* AsPV$_2$O$_8$ (Amm2, orthorhombic): LDA+U (remark: doubtful: it includes the strain energy of another functional's geometry) excess enthalpy over a mechanical mixture of Cmcm PVO$_4$ and Cmcm AsVO$_4$ 7.437 meV per atom